Computed values

the aqueous reaction HF + GeF2(OH)(GeH3) → GeH4 + GeF3(OH), undissociated molecules at 1 mol/L in pure water, no explicit solvent by DLPNO-CCSD(T)/CBS//B3LYP-D4 plus ωB97M-V/SMD solvation (remark: checked against only a few measurements; the continuum hydrates HF too weakly) => Gibbs free energy of reaction at 25 °C 13.0 kJ/mol
the aqueous reaction H4F2N2Si2 (SMILES F[Si]1(F)N[SiH2]N1) + H2O → SiF2(OH)(NHSiH2NH2), undissociated molecules at 1 mol/L in pure water, no explicit solvent by ωB97M-V/C-PCM//B3LYP-D4 (remark: checked against only a few measurements) => Gibbs free energy of reaction at 25 °C -100.3 kJ/mol
aqueous-phase reaction [SiH2(OH)(BH3)]⁻ + NH2OH → [BH4]⁻ + SiH2(OH)(ONH2), in pure water, 1 M undissociated molecules, continuum solvation only by PBE0-D3(BJ)/SMD//B3LYP-D4 (remark: checked against only a few measurements; continuum solvation is poor at so high a charge) => Gibbs free energy of reaction at 25 °C -75.2 kJ/mol
transformation of SiH3(CH3) plus HF into SiH2F(CH3) plus H2 under aqueous conditions, in pure water, 1 M undissociated molecules, continuum solvation only by ωB97M-V/SMD//B3LYP-D4 (remark: checked against only a few measurements; the continuum hydrates HF too weakly) => Gibbs free energy of reaction at 25 °C -102.1 kJ/mol, ΔE_elec of reaction -98.1 kJ/mol
the aqueous reaction H2O2 + Ta(O)(OH)2(NHTa(O)(OH)2) → Ta(O)(OH)2(NH2) + Ta(O)(OH)2(OOH), undissociated molecules at 1 mol/L in pure water, no explicit solvent by r²SCAN-D4/SMD//B3LYP-D4 (remark: checked against only a few measurements) => Gibbs free energy of reaction at 25 °C -38.4 kJ/mol
reaction in water with reactants H3PO4 and Al(OH)2(PH2)(H2O) and products P(O)(OH)2(OAl(OH)2(H2O)) and PH3, in pure water, 1 M undissociated molecules, continuum solvation only by DLPNO-CCSD(T)/CBS//B3LYP-D4 plus ωB97M-V/SMD solvation (remark: checked against only a few measurements) => Gibbs free energy of reaction at 25 °C -132.4 kJ/mol
aqueous reaction H2F2O2Si2 (SMILES F[Si]1(F)O[SiH2]O1) + H3PO4 → SiF2(OSiH2OH)(OP(O)(OH)2), in pure water, 1 M undissociated molecules, continuum solvation only by PBE0-D3(BJ)/SMD//B3LYP-D4 (remark: checked against only a few measurements) => Gibbs free energy of reaction at 25 °C -95.2 kJ/mol
the aqueous reaction CH3C(O)OOH + SiF3(Si(GeH3)3) → CH3COOH + SiF3(OSi(GeH3)3), undissociated molecules at 1 mol/L in pure water, no explicit solvent by ωB97M-V/SMD//B3LYP-D4 (remark: checked against only a few measurements) => Gibbs free energy of reaction at 25 °C -502.7 kJ/mol, ΔE_elec of reaction -508.9 kJ/mol
aqueous reaction H3PO4 + Ga(OH)2(NHGaF2(H2O))(H2O) → P(O)(OH)2(OGaF2(H2O)) + Ga(OH)2(NH2)(H2O), in pure water, 1 M undissociated molecules, continuum solvation only by DLPNO-CCSD(T)/CBS//B3LYP-D4 plus ωB97M-V/SMD solvation (remark: checked against only a few measurements) => Gibbs free energy of reaction at 25 °C -31.3 kJ/mol
transformation of CH3C(O)OOH plus SiH(CH3)3 into CH3COOH plus Si(OH)(CH3)3 under aqueous conditions, in pure water, 1 M undissociated molecules, continuum solvation only by ωB97M-V/C-PCM//B3LYP-D4 (remark: checked against only a few measurements) => Gibbs free energy of reaction at 25 °C -434.0 kJ/mol
transformation of HF plus Se(GeH3)(GeH2OH) into SeH(GeH3) plus GeH2F(OH) under aqueous conditions, in pure water, 1 M undissociated molecules, continuum solvation only by LC-ωPBE-D3(BJ)/SMD//B3LYP-D4 (remark: checked against only a few measurements; the continuum hydrates HF too weakly) => Gibbs free energy of reaction at 25 °C -12.9 kJ/mol
transformation of SiF3(NHCH3) plus HF into CH3(NH2) plus SiF4 under aqueous conditions, in pure water, 1 M undissociated molecules, continuum solvation only by r²SCAN-D4/SMD//B3LYP-D4 (remark: checked against only a few measurements; the continuum hydrates HF too weakly) => Gibbs free energy of reaction at 25 °C -56.9 kJ/mol